## gas-phase dissociative electron attachment e⁻ + FeMe → Fe⁻ + CH3
r2SCAN-D4//ωB97X-D3(BJ) results
remark: not checked against measurements
thermochemical threshold energy at 0 K: 1.64 eV

## gas-phase dissociative electron attachment e⁻ + IrMeCl → IrMe⁻ + Cl
ωB97M-V//ωB97X-D3(BJ) results
remark: not checked against measurements; a ground state's spin is unsure
thermochemical threshold energy at 0 K: 2.39 eV